| Crystal | Symmetry | Method | Remark | Result |
|---|---|---|---|---|
| monoclinic vanadium antimonide (V3Sb2) | C2/m | r2SCAN | - | average phonon frequency of the V atoms 208 1/cm; average phonon frequency of the Sb atoms 131 1/cm |
| Rb3Au3Sb2 | R-3m | HSE06 + spin-orbit coupling | - | undoped conductivity σ along lattice vector a divided by scattering time τ at 900 K 0.0017 ×10¹⁸ per Ω m s; intrinsic electrical conductivity in the c direction divided by the relaxation time at 900 K 0.00092 ×10¹⁸ per Ω m s |
| double perovskite Ca2CoReO6 | - | PBEsol+U | - | static relative permittivity 22.1 |
| tetragonal rubidium manganese bromide (Rb2MnBr4) | I4/mmm | r²SCAN+U+rVV10 | without LO-TO splitting | highest-frequency Γ mode without LO–TO splitting 185 1/cm |